DFT results

one-shot HSE06 on r²SCAN+rVV10 orbitals and geometries run on M-phase (P21/c) Hf0.5Zr0.5O2 (-101) film with 8 layers of metal ions and vacuum on both sides, Hf/Zr alternating plane by plane, after adsorption of 1 H2O per side per 35 Å² cell (remark: not checked against measurements; sensitive to the arrangement of H) finished: ionisation potential shift relative to the clean slab (measured from the bulk valence band maximum, averaged over the two faces) = 0.26 eV
one-shot HSE06 on r²SCAN+rVV10 orbitals and geometries run on freestanding anatase-phase (I41/amd) TiO2 nanosheet with (112) faces and 6 cation layers, with 3 adsorbed HF per face in a 29 Å² surface unit cell (remark: not checked against measurements; some molecules are loosely bound and turn easily; sensitive to the arrangement of H) finished: ionisation potential shift relative to the clean slab (measured from the bulk valence band maximum, averaged over the two faces) = -0.08 eV
one-shot HSE06 on r²SCAN+rVV10 orbitals and geometries run on vacuum-separated ZrO2 (100) slab containing 6 cation planes and constructed from the non-centrosymmetric orthorhombic structure (space group Pca2_1), polar along c, each face carrying 2 HCl per 26 Å² surface cell (remark: not checked against measurements; sensitive to the arrangement of H) finished: ionisation potential shift relative to the clean slab (measured from the bulk valence band maximum, averaged over the two faces) = 1.05 eV
one-shot HSE06 on r²SCAN+rVV10 orbitals and geometries run on M-phase (P21/c) HfO2 (-101) film with 8 layers of metal ions and vacuum on both sides, with 3 adsorbed HCl per face in a 35 Å² surface unit cell (remark: not checked against measurements; some molecules are loosely bound and turn easily; sensitive to the arrangement of H) finished: ionisation potential shift relative to the clean slab (measured from the bulk valence band maximum, averaged over the two faces) = 0.95 eV
one-shot HSE06 on r²SCAN+rVV10 orbitals and geometries run on substrate-free alpha-Al2O3 film (R-3c corundum) with (01-12) orientation and 8 layers of cations, Miller indices referred to a 4.8 × 4.8 × 13.0 Å cell, 3 H2O adsorbed per 24 Å² surface cell on each side (remark: not checked against measurements; some molecules are loosely bound and turn easily; sensitive to the arrangement of H) finished: ionisation potential shift relative to the clean slab (measured from the bulk valence band maximum, averaged over the two faces) = -1.00 eV